In2PSb (space group P3m1) was studied in DFT-PBE (remark: doubtful), where its VRH shear modulus G equals 21.51 GPa, its Hill-averaged Young's modulus equals 55.58 GPa, its elastic tensor component C11 equals 73.66 GPa, its elastic tensor component C12 equals 34.12 GPa, its elastic tensor component C13 equals 23.20 GPa and its elastic tensor component C33 equals 92.90 GPa.

Within PET-OMat-S+D3(BJ) (machine-learned potential), rhombohedral In₅P₄Sb (space group R3m, rhombohedral) (remark: doubtful: the cell is unstable against strain in DFT) is found to have a VRH shear modulus G of 24.95 GPa, a Hill-averaged Young's modulus of 65.24 GPa, an elastic tensor component C11 of 94.12 GPa, an elastic tensor component C12 of 38.91 GPa, an elastic tensor component C13 of 33.87 GPa and an elastic tensor component C33 of 107.5 GPa.

Cd2Hg2SeTe3 (space group Cm) was studied in Stillinger-Weber (force field), where its VRH shear modulus G equals 18.45 GPa, its Hill-averaged Young's modulus equals 48.65 GPa, its highest zone-center phonon frequency of the computed cell equals 222.3 cm-1, its mixing energy relative to Cd₄SeTe₃ and Hg₄SeTe₃ in the Cm structure equals -0.683 meV/atom, its isotropic Poisson ratio (VRH) equals 0.319 and its speed of sound (longitudinal, polycrystalline) equals 3.147 km s⁻¹.

tetragonal HfZrN₂ (space group P4/mmm, tetragonal) was studied in PET-OMAD-S (machine-learned potential), where its VRH shear modulus G equals 145.6 GPa, its Hill-averaged Young's modulus equals 366.9 GPa, its mixing energy relative to HfN and ZrN in the Fm3̄m structure equals -0.835 meV/atom, its isotropic Poisson ratio (VRH) equals 0.260, its speed of sound (longitudinal, polycrystalline) equals 6.483 km s⁻¹ and its transverse acoustic velocity vT in polycrystalline form equals 3.691 km s⁻¹.

monoclinic Cu₄InGa₃O₈ (space group P2/m, monoclinic) was studied in DFT-PBEsol, where its VRH shear modulus G equals 53.25 GPa, its Hill-averaged Young's modulus equals 143.5 GPa and its isotropic Poisson ratio (VRH) equals 0.347.

Within MACE-MPA-0 (machine-learned potential), rhombohedral CdAl₂SO₃ (space group R3̄m, rhombohedral) is found to have a VRH shear modulus G of 44.93 GPa, a Hill-averaged Young's modulus of 121.8 GPa, a highest zone-center phonon frequency of the computed cell of 621.1 cm-1, a mixing energy relative to CdAl₂O₄ and CdAl₂S₄ in the Fd3̄m structure of 142.9 meV/atom, an isotropic Poisson ratio (VRH) of 0.356 and a speed of sound (longitudinal, polycrystalline) of 6.550 km s⁻¹.

Within PET-MAD-S 1.6 (machine-learned potential), tetragonal TiRu₂ (space group I4₁/amd, tetragonal) is found to have a VRH shear modulus G of 43.97 GPa, a Hill-averaged Young's modulus of 123.2 GPa, an elastic tensor component C11 of 223.6 GPa, an elastic tensor component C12 of 200.1 GPa, an elastic tensor component C13 of 197.5 GPa and an elastic tensor component C33 of 232.3 GPa.

YAlO3 (space group R32) was studied in DFT-PBE, where its VRH shear modulus G equals 73.81 GPa, its Hill-averaged Young's modulus equals 193.6 GPa, its elastic tensor component C11 equals 303.5 GPa, its elastic tensor component C12 equals 144.8 GPa, its elastic tensor component C13 equals 111.9 GPa and its elastic tensor component C33 equals 225.1 GPa.

monoclinic Y₄AsO₄Cl (space group P2/m, monoclinic) was studied in DFT-PBE, where its VRH shear modulus G equals 55.57 GPa, its Hill-averaged Young's modulus equals 140.8 GPa and its isotropic Poisson ratio (VRH) equals 0.267.

cubic SrPbTi₂O₆ (space group Fm3̄m, cubic) was studied in SevenNet-0 (machine-learned potential), where its VRH shear modulus G equals 91.58 GPa, its Hill-averaged Young's modulus equals 232.1 GPa, its highest zone-center phonon frequency of the computed cell equals 784.1 cm-1, its isotropic Poisson ratio (VRH) equals 0.267, its speed of sound (longitudinal, polycrystalline) equals 6.649 km s⁻¹ and its transverse acoustic velocity vT in polycrystalline form equals 3.749 km s⁻¹.

Within PET-OMAD-S (machine-learned potential), monoclinic In₆AlGaAs₄Sb₄ (space group Pm, monoclinic) is found to have a VRH shear modulus G of 22.58 GPa, a Hill-averaged Young's modulus of 58.54 GPa, a highest zone-center phonon frequency of the computed cell of 333.9 cm-1 and a mixing energy relative to In₃GaAs₂Sb₂ and In₃AlAs₂Sb₂ in the R3m structure of 0.410 meV/atom.

Within PET-OMat-S (machine-learned potential), Cr3Si-type Mo₃Al is found to have a VRH shear modulus G of 96.69 GPa, a Hill-averaged Young's modulus of 251.7 GPa, an elastic tensor component C11 of 342.8 GPa, an elastic tensor component C12 of 145.6 GPa, an elastic tensor component C44 of 95.42 GPa and an isotropic Poisson ratio (VRH) of 0.301.

Within SevenNet-l3i5 (machine-learned potential), monoclinic TiV₃Co₂Pd₂Si₄ (space group Pm, monoclinic) is found to have a VRH shear modulus G of 62.22 GPa, a Hill-averaged Young's modulus of 167.7 GPa, a highest zone-center phonon frequency of the computed cell of 398.1 cm-1, a mixing energy relative to TiV₃Co₄Si₄ and TiV₃Pd₄Si₄ in the Pm structure of 16.85 meV/atom, an isotropic Poisson ratio (VRH) of 0.347 and a speed of sound (longitudinal, polycrystalline) of 6.295 km s⁻¹.

Within MACE-MPA-0 (machine-learned potential), tetragonal RuNiSi₄ (space group P4/mmm, tetragonal) (remark: doubtful: it relaxed to a cell whose proportions differ from the given one's by over 8%) is found to have a VRH shear modulus G of 27.01 GPa, a Hill-averaged Young's modulus of 76.89 GPa, an elastic tensor component C11 of 226.7 GPa, an elastic tensor component C12 of 122.0 GPa, an elastic tensor component C13 of 151.0 GPa and an elastic tensor component C33 of 207.2 GPa.

Within MACE-MPA-0+D3(BJ) (machine-learned potential), K5SrCaP3 (space group I-4m2) is found to have a VRH shear modulus G of 16.73 GPa, a Hill-averaged Young's modulus of 41.52 GPa, a highest zone-center phonon frequency of the computed cell of 229.5 cm-1, an isotropic Poisson ratio (VRH) of 0.241, a speed of sound (longitudinal, polycrystalline) of 4.632 km s⁻¹ and a transverse acoustic velocity vT in polycrystalline form of 2.707 km s⁻¹.

AgGaTe2 (space group I-42d) was studied in DFT-PBEsol, where its VRH shear modulus G equals 18.12 GPa, its Hill-averaged Young's modulus equals 48.41 GPa, its elastic tensor component C11 equals 65.70 GPa, its elastic tensor component C12 equals 41.67 GPa, its elastic tensor component C13 equals 41.48 GPa and its elastic tensor component C33 equals 61.97 GPa.

trigonal AuGaTe₂ (space group P3m1, trigonal) was studied in PET-OMat-S (machine-learned potential), where its VRH shear modulus G equals 8.64 GPa, its Hill-averaged Young's modulus equals 24.22 GPa, its elastic tensor component C11 equals 57.03 GPa, its elastic tensor component C12 equals 47.70 GPa, its elastic tensor component C13 equals 23.06 GPa and its elastic tensor component C33 equals 68.45 GPa.

Within PET-OMat-S+D3(BJ) (machine-learned potential), Cd3Hg3Be2Zn4S12 (space group Cm) is found to have a VRH shear modulus G of 22.58 GPa, a Hill-averaged Young's modulus of 60.80 GPa, a highest zone-center phonon frequency of the computed cell of 533.8 cm-1, a mixing energy relative to CdHgZn₂S₄ and CdHgBe₂S₄ in the P3m1 structure of -4.326 meV/atom, an isotropic Poisson ratio (VRH) of 0.346 and a speed of sound (longitudinal, polycrystalline) of 4.284 km s⁻¹.

Within MACE-MPA-0 (machine-learned potential), orthorhombic HfWIr₂O₈ (space group Pmmm, orthorhombic) is found to have a VRH shear modulus G of 64.39 GPa, a Hill-averaged Young's modulus of 175.9 GPa and a highest zone-center phonon frequency of the computed cell of 737.2 cm-1.

Within DFT-r2SCAN, rock-salt PbS is found to have a VRH shear modulus G of 31.56 GPa, a Hill-averaged Young's modulus of 79.99 GPa, an elastic tensor component C11 of 135.2 GPa, an elastic tensor component C12 of 18.32 GPa, an elastic tensor component C44 of 20.34 GPa and an isotropic Poisson ratio (VRH) of 0.267. As measured, PbS (Fm-3m) has a shear modulus of 31.9 GPa (galena, 298 K, Voigt-Reuss-Hill average), a Young's modulus of 70.2 GPa (300 K, from measured sound speeds, ultrasonic pulse-echo), a C11 of 124 GPa, a C12 of 29.8 GPa (galena, single crystal, 298 K), a C44 of 24.8 GPa (300 K) and a Poisson's ratio of 0.28 (300 K, ultrasonic pulse-echo).

Zn6Te2S3Se (space group Pmm2) was studied in PET-OMAD-S (machine-learned potential), where its VRH shear modulus G equals 27.38 GPa, its Hill-averaged Young's modulus equals 71.72 GPa, its highest zone-center phonon frequency of the computed cell equals 301.9 cm-1 and its mixing energy relative to Zn₆S₅Se and Zn₆Te₅Se in the P4̄m2 structure equals 38.28 meV/atom.

In4GaSb4P (space group Imm2) was studied in PET-OMAD-S (machine-learned potential), where its VRH shear modulus G equals 19.77 GPa, its Hill-averaged Young's modulus equals 51.72 GPa, its highest zone-center phonon frequency of the computed cell equals 291.4 cm-1 and its mixing energy relative to In₄GaP₅ and In₄GaSb₅ in the Imm2 structure equals 32.98 meV/atom.

monoclinic In₃GaAs₂Sb₂ (space group Cm, monoclinic) was studied in PET-MAD-S 1.6 (machine-learned potential), where its VRH shear modulus G equals 24.57 GPa, its Hill-averaged Young's modulus equals 63.30 GPa, its isotropic Poisson ratio (VRH) equals 0.288, its empirically estimated Vickers hardness equals 3.709 GPa, its speed of sound (longitudinal, polycrystalline) equals 3.849 km s⁻¹ and its transverse acoustic velocity vT in polycrystalline form equals 2.099 km s⁻¹.

Within PET-OMat-S (machine-learned potential), trigonal MnFeTe₂ (space group P3̄m1, trigonal) is found to have a VRH shear modulus G of 40.50 GPa, a Hill-averaged Young's modulus of 97.23 GPa, an elastic tensor component C11 of 106.0 GPa, an elastic tensor component C12 of 17.57 GPa, an elastic tensor component C13 of 36.05 GPa and an elastic tensor component C33 of 95.79 GPa.

Within rigid-ion Morse (force field), trigonal SrCoO₂ (space group P3₁21, trigonal) is found to have a VRH shear modulus G of 22.88 GPa, a Hill-averaged Young's modulus of 62.54 GPa, an elastic tensor component C11 of 120.1 GPa, an elastic tensor component C12 of 76.95 GPa, an elastic tensor component C13 of 56.70 GPa and an elastic tensor component C33 of 95.83 GPa.

Zn2InGa3Te8 (space group C2) was studied in PET-MAD-S 1.6 (machine-learned potential), where its VRH shear modulus G equals 20.82 GPa, its Hill-averaged Young's modulus equals 51.12 GPa, its highest zone-center phonon frequency of the computed cell equals 210.6 cm-1, its mixing energy relative to ZnIn₂Te₄ and ZnGa₂Te₄ in the I4̄ structure equals 2.479 meV/atom, its isotropic Poisson ratio (VRH) equals 0.228 and its speed of sound (longitudinal, polycrystalline) equals 3.257 km s⁻¹.

Within PET-OMat-S (machine-learned potential), orthorhombic PdNiGeSi (space group Pmm2, orthorhombic) is found to have a VRH shear modulus G of 50.06 GPa, a Hill-averaged Young's modulus of 134.0 GPa, an elastic tensor component C11 of 157.0 GPa, an elastic tensor component C12 of 131.1 GPa, an elastic tensor component C13 of 104.2 GPa and an elastic tensor component C33 of 271.0 GPa.

Within PET-OMAD-S (machine-learned potential), cubic Zr₄CN₃ (space group Pm3̄m, cubic) is found to have a VRH shear modulus G of 141.3 GPa, a Hill-averaged Young's modulus of 352.3 GPa and a mixing energy relative to ZrN and ZrC in the Fm3̄m structure of -35.24 meV/atom.

rhombohedral Cu₃TaTeSe₃ (space group R3m, rhombohedral) was studied in PET-OMat-S+D3(BJ) (machine-learned potential), where its VRH shear modulus G equals 23.68 GPa, its Hill-averaged Young's modulus equals 58.71 GPa, its highest zone-center phonon frequency of the computed cell equals 269.8 cm-1 and its mixing energy relative to Cu₃TaTe₄ and Cu₃TaSe₄ in the P4̄3m structure equals -2.072 meV/atom.

cubic MgZnAl₄O₈ (space group F4̄3m, cubic) was studied in DFT (LDA), where its VRH shear modulus G equals 106.9 GPa, its Hill-averaged Young's modulus equals 274.2 GPa, its highest zone-center phonon frequency of the computed cell equals 767.0 cm-1, its mixing energy relative to MgAl₂O₄ and ZnAl₂O₄ in the Fd3̄m structure equals -1.688 meV/atom, its isotropic Poisson ratio (VRH) equals 0.282 and its speed of sound (longitudinal, polycrystalline) equals 9.162 km s⁻¹.

monoclinic In₂GaAl₃P₆ (space group Cm, monoclinic) was studied in GFN1-xTB (tight binding), where its VRH shear modulus G equals 32.81 GPa, its Hill-averaged Young's modulus equals 85.08 GPa, its highest zone-center phonon frequency of the computed cell equals 376.1 cm-1, its mixing energy relative to GaAlP₂ and InAlP₂ in the R3m structure equals -36.34 meV/atom, its isotropic Poisson ratio (VRH) equals 0.297 and its empirically estimated Vickers hardness equals 4.954 GPa.

Within MACE-MPA-0+D3(BJ) (machine-learned potential), trigonal Hf₂TiS₃Se₃ (space group P3m1, trigonal) is found to have a VRH shear modulus G of 24.54 GPa, a Hill-averaged Young's modulus of 59.56 GPa, an elastic tensor component C11 of 128.6 GPa, an elastic tensor component C12 of 24.52 GPa, an elastic tensor component C13 of 8.55 GPa and an elastic tensor component C33 of 34.92 GPa.